DFT results

Calculations on Fe6PbSi in No. 166 with LAK (remark: doubtful) yield a formation energy of 0.27 eV per atom.
Calculations on AsSeF in No. 186 with PET-MAD-S 1.6 (machine-learned potential) yield a formation energy of -0.90 eV per atom.